- RuTi [Pm-3m], dissolved Ca, rich limits set by the pure elements or spontaneous vacancies, ignoring other compounds: optB86b-vdW on r2SCAN geometries (remark: the same calculation in r2SCAN missed its lab check; may not be converged with the cell's size; this route is in doubt) equilibrium activation energy of diffusion by Ru vacancies, from its most stable site (Ru-rich) 9.77 eV, equilibrium activation energy of diffusion by Ti vacancies, from its most stable site (Ru-rich) 4.54 eV, equilibrium activation energy of diffusion by Ru vacancies, from its most stable site (Ti-rich) 5.19 eV, equilibrium activation energy of diffusion by Ti vacancies, from its most stable site (Ti-rich) 6.07 eV
- RuSi [Pm-3m], dissolved K, rich limits set by the pure elements or spontaneous vacancies, ignoring other compounds: r2SCAN (remark: this method missed its lab check; may not be converged with the cell's size; this route is in doubt) equilibrium activation energy of diffusion by Ru vacancies, from its most stable site (Ru-rich) 6.25 eV, equilibrium activation energy of diffusion by Si vacancies, from its most stable site (Ru-rich) 2.06 eV, equilibrium activation energy of diffusion by Ru vacancies, from its most stable site (Si-rich) 5.44 eV, equilibrium activation energy of diffusion by Si vacancies, from its most stable site (Si-rich) 2.33 eV